First-principles data

Compound; Symmetry; System; Method; Remark; Result
molecule of O2 occupying an interstice in an amorphous oxide of In and Zn in the atomic ratio 5:1; -; at a site beside a void where it rests at charge 0 as a triplet O2 molecule, with O bonded to In at 2.37 Å, In at 2.44 Å, and O bonded to no metal, Fermi level at the conduction band minimum, against O2 gas; HISS; "a learned potential made the glass; not checked against measurements, and a related check on crystals missed; without dispersion; one site in one model; includes a lasting rearrangement of the glass"; defect formation energy E^f[X^q] for q = -1 0.27 eV
decomposition of surface-bound Al(CH3O)Cl2 to surface-bound AlCl2 and CH3O on aluminum-terminated Al3Ta(110); -; -; harmonic transition-state theory on optB88-vdW//rev-vdW-DF2; the same calculation in rev-vdW-DF2 missed its lab check on barriers; "log10 of the rate constant of the forward reaction in s⁻¹ at 200 °C 2.8; log10 of the rate constant of the forward reaction in s⁻¹ at 300 °C 4.5; log10 of the rate constant of the forward reaction in s⁻¹ at 400 °C 5.7; log10 of the reverse rate constant in s⁻¹ at 300 °C, per site at unit coverages 11.3; base-10 logarithm of the reactive sticking coefficient at 300 °C 0.0"
pristine W(110); -; "Ti atom (in C8H23N4Ti; bonded to H and 4 N) of reacted Ti(NMe2)4 (split into C8H23N4Ti (on W) and H (on W)), coverage 0.88 per nm²"; r2SCAN ΔSCF on r2SCAN+rVV10 geometries; "its lab check passed, but had no case like this; its calibration, in a metal, may not carry over; other products may be lower; less sure for a transition metal in a compound"; Fermi-referenced Ti 2p3/2 XPS binding energy calibrated to a single measured peak 454.89 eV
amorphous Ga2O3; -; "Ga atom (bonded to 4 O; 2.44 Å from the defect) at interstitial H (charge +1; as a hydroxyl; nearest metals Ga at 2.3 Å, Ga at 2.4 Å, Ga at 2.4 Å, Ga at 2.8 Å and Ga at 3.0 Å)"; LAK on r2SCAN geometries; "such values missed their lab check; a learned potential made the glass"; nuclear quadrupole coupling constant C_Q of ⁷¹Ga -16.8 MHz
HF-covered MgO(100) (8.5 HF/nm², initially bare); -; removal of one surface atom as MgF2(g), 1.41 nm² cell; HSE06//r2SCAN+rVV10; "not checked against measurements; a rebuilt layer, which a real surface needn't reach; an upper bound"; removal energy of the most easily removed site found, with surface species providing any ligands 5.05 eV
wurtzite AlN containing 16.7 at.% indium relative to total cations; -; (0001) film at +3% biaxial strain, one quasi-random Al40In8N48 cell, single domain; DFT (LDA); the same calculation in r2SCAN+rVV10 missed its lab check; d33,eff of a clamped film along the film normal 7.47 pm/V
dried amorphous SiO2, with strained, exposed Si and 1.4 free OH per nm²; -; F atom (bonded to Hf, and to Si of the surface) of intact adsorbed HfF4, coverage 0.69 per nm²; r2SCAN+rVV10; "one small patch, and a learned potential made the glass; the surface is metastable, as it has a lower form; partly dissociated, with a bond stretched by over 18%; at best metastable, as a reacted form is lower"; "internuclear distance of the fluorine-hafnium bond 2.33 Å; adsorbate–substrate bond distance d(F–Si) 1.67 Å; height relative to the topmost heavy atom of the surface before adsorption -0.1 Å"
CH3O on RhAl(110) with mixed Al/Rh termination; -; 1.01 nm² cell; RPBE//rev-vdW-DF2; not checked against measurements; "adsorbate formation energy, averaged over all adsorbates at 1.0/nm², with respect to CH4(g), H2O(g) and H2(g) 1.06 eV; adsorbate formation energy, averaged over all adsorbates at 2.0/nm², with respect to CH4(g), H2O(g) and H2(g) 1.06 eV; adsorbate formation energy, averaged over all adsorbates at 4.0/nm², with respect to CH4(g), H2O(g) and H2(g) 1.07 eV; adsorbate formation energy, averaged over all adsorbates at 5.9/nm², with respect to CH4(g), H2O(g) and H2(g) 1.14 eV; adsorbate formation energy, averaged over all adsorbates at 6.9/nm², with respect to CH4(g), H2O(g) and H2(g) 1.17 eV"
Al/Ta co-doped tetragonal ZrO2 (P42/nmc) with 6.25% Al and 6.25% Ta on the cation sites; -; stress-free, one quasi-random Zr28Al2Ta2O64 cell; DFT-r2SCAN; "not checked against measurements; the tetragonal cell is distorted, and is tetragonal only on average; the cell is held, and may deform if free"; mean optical dielectric constant 4.95
gaseous CF3CHFCHF; -; -; ωB97M-V//ωB97X-D3(BJ); not checked against measurements; adiabatic EA (anion rearranges during geometry optimization) 2.69 eV
Hf(HCl)(NH2)Cl3* → Hf(NH2)Cl3* + HCl* on Hf/N-terminated HfN(100); -; -; RPBE//rev-vdW-DF2; "the program warned about an electronic state; freeing the products takes more than this barrier; a reactant or product has no intact minimum"; Ea from the adsorbed reactant 0.02 eV
Br + Xe system (two neutral atoms in free space); -; lowest electronic state found, spin-unrestricted; scalar-relativistic r2SCAN; -; "⟨S²⟩ value at R = 0.3 Å 3.76; ⟨S²⟩ value at R = 0.35 Å 0.76; ⟨S²⟩ value at R = 0.4 Å 0.75; ⟨S²⟩ value at R = 0.45 Å 0.75; ⟨S²⟩ value at R = 0.5 Å 15.75; ⟨S²⟩ value at R = 0.6 Å 8.76"
amorphous Si3N4 with 4.3 NH2 and 4.3 NH per nm²; -; full inhibitor layer of dichlorodimethylsilane (bound by SiMe2Cl2 + H* → SiC2H6Cl* + HCl), 1.16 nm² cell, 2.6 molecules per nm²; r2SCAN+rVV10; "one patch of a glass that a learned potential made; the slab has a lower form"; "HOMO level of the slab relative to vacuum -5.22 eV; slab CBM position on the absolute (vacuum) energy scale -1.21 eV"
amorphous SiCN:H with a hydrogen content of 21 at.% (simulation cell Si46N32C26H28); -; one CH4 molecule, at one cell's bottleneck, in a ring of 7 Si, 2 C and 5 N atoms, centred 0.42 Å from the nearest atom of the undisturbed glass, closest contact H to Si 1.86 Å; rev-vdW-DF2 on r2SCAN+rVV10 geometries; "not checked against measurements; the glass is a bond-switching model; bonds of the glass change; for the intact gas, which may also react with the glass"; "permeation activation energy EP (maximum along the most favorable pathway through the glass, measured from the free gas) 6.66 eV; percolation barrier for diffusion through the glass, measured from the deepest site 6.73 eV"
gaseous MnI(CO)3; -; name: tricarbonyliodomanganese; ωB97M-V//ωB97X-D3(BJ); "not checked against measurements; the double hybrid and the other functionals disagree; a ground state's spin is unsure"; ionisation energy (vertical) 8.96 eV
amorphous InGaZnO4 of low density (5.53 g/cm³); -; "Ga atom (bonded to 4 O; 3.83 Å from the defect) at interstitial H (charge -1; as H on metal; nearest metals In at 1.9 Å, In at 2.0 Å, Zn at 2.2 Å, Ga at 3.2 Å and Zn at 3.3 Å)"; HSE06 on r2SCAN geometries; "such values missed their lab check; a learned potential made the glass; usually not the lowest form at this charge"; nuclear quadrupole coupling constant C_Q of ⁷¹Ga -12.7 MHz
Si + La system (two neutral atoms in free space); -; lowest electronic state found, the interaction energy over the bare nuclei's repulsion; scalar-relativistic r2SCAN; not checked against measurements; "V(r)/[Z₁Z₂e²/(4πε₀r)] at a separation of 0.25 Å 0.180; V(r)/[Z₁Z₂e²/(4πε₀r)] at a separation of 0.3 Å 0.143; V(r)/[Z₁Z₂e²/(4πε₀r)] at a separation of 0.35 Å 0.113; V(r)/[Z₁Z₂e²/(4πε₀r)] at a separation of 0.4 Å 0.0904; V(r)/[Z₁Z₂e²/(4πε₀r)] at a separation of 0.45 Å 0.0734; V(r)/[Z₁Z₂e²/(4πε₀r)] at a separation of 0.5 Å 0.0609"
gas-phase reaction Zr(NMe2)3(OiPr) → Zr(NMe2)3(OH) + propene; -; -; CCSD(T)//PBE0-D3(BJ); not checked against measurements; molar enthalpy of reaction, Δ_rH_m, at 298 K 69.5 kJ mol⁻¹
rock salt GaN with Sc on 16.7% of the cation sites; -; stress-free, one quasi-random Ga40Sc8N48 cell; HSE06 on r2SCAN+rVV10 geometries; the same calculation in r2SCAN+rVV10 missed its lab check; relative energy (wurtzite phase = 0) 658.9 meV per formula unit
polar Pca2₁ ZrO2 containing Sc on 6.25% of cation sites together with compensating O-site vacancies on 1.56% of O sites; -; stress-free, one quasi-random Zr30Sc2O63 cell; DFT-HSE06; not checked against measurements; mean optical dielectric constant 4.63
aqueous-phase [CeF5(H2O)2]−; -; pentagonal bipyramidal, singlet; ωB97M-V/SMD//B3LYP-D4 with no outer waters; -; "q_IAO(Ce) 1.34 e; mean IAO charge of the coordinated fluorine atoms -0.53 e; ⟨q_IAO⟩ of the H₂O ligands 0.15 e; IAO charge on the most positive H 0.425 e"
α-Al2O3; R-3c; C on Al's site next to N on O's site, charge +1, spin 1/2, about C1 symmetry; PBEsol on HSE06 geometries; this charge is never the stable one; "combined contribution of all aluminum atoms to the net spin magnetisation 0.01 electrons; combined contribution of all carbon atoms to the net spin magnetisation 0.01 electrons; combined contribution of all nitrogen atoms to the net spin magnetisation 0.48 electrons; combined contribution of all oxygen atoms to the net spin magnetisation 0.49 electrons"
TiO2 in the rutile structure with Si occupying 1 of the Ti sites in 8 formula units; -; (101) film clamped to the lattice of MoO2, space group P1, the ideal rutile cell's axes, single domain at 0 K and fixed strain; DFT (LDA); "the same calculation in r2SCAN+rVV10 missed its lab check; the cell is polar, so this may be a frozen ferroelectric's response; undoped rutile TiO2 comes out much too soft"; "mean static relative permittivity 88.5; static dielectric constant perpendicular to the film 61.3; εa(0) 80.8; static κ along the b axis 94.5; static relative permittivity along the c axis 90.1"
gaseous InH3(OMe2); -; name: (dimethyl ether)trihydridoindium; ωB97M-V//ωB97X-D3(BJ); -; "In 5p weight in the excess-electron MO of the fragmented anion 75 %; In 5s weight in the excess-electron MO of the fragmented anion 12 %; H 1s weight in the excess-electron MO of the fragmented anion 9 %; rms radius of the added electron's orbital after fragmentation of the anion 2.2 Å"